Simulation summary

Task: estimate the DFT (PBEsol) result for BaNaO<sub>6</sub>Ti<sub>2</sub> (space group P4/mmm, No. 123).
Answer: bulk modulus 169 GPa

Task: estimate the rVV10 result for Pd3TeSe5 (space group P3m1).
Answer: bulk modulus 63 GPa

Task: estimate the PET-OMAD-S+D3(BJ) (machine-learned potential) result for Ga<sub>2</sub>SiTe (space group I-42d, No. 122).
Answer: bulk modulus 61 GPa

Task: estimate the PET-MAD-S 1.6 (machine-learned potential) result for B<sub>2</sub>In<sub>3</sub>NP<sub>4</sub> (space group R3m, No. 160).
Answer: bulk modulus 95 GPa

Q: What does DFT (PBEsol) give for CaGeHIn (space group P3m1, No. 156)?
A: The bulk modulus is 47 GPa.

Q: What does MACE-MPA-0 (machine-learned potential) give for Cd4Bi6O13 (space group Amm2)?
A: The bulk modulus is 57 GPa.

Task: estimate the MACE-MPA-0 (machine-learned potential) result for LaOScTe<sub>2</sub> (space group P4/nmm, No. 129).
Answer: bulk modulus 51 GPa

Task: estimate the hybrid DFT (HSE06) result for Au<sub>5</sub>Os (space group Cmmm, No. 65).
Answer: bulk modulus 174 GPa

Task: estimate the DFT (PBEsol) result for NV<sub>2</sub>Zn (space group R-3m, No. 166).
Answer: bulk modulus 184 GPa

Q: What does PET-OMAD-S (machine-learned potential) give for BaGaPdSi<sub>2</sub> (space group I4mm, No. 107)?
A: The bulk modulus is 75 GPa.

Q: What does DFT (r2SCAN) give for CdIn<sub>2</sub>O<sub>6</sub>Sn (space group R-3, No. 148)?
A: The bulk modulus is 142 GPa.

Q: What does DFT (PBEsol) give for LiNaTe (space group F-43m, No. 216)?
A: The bulk modulus is 23 GPa.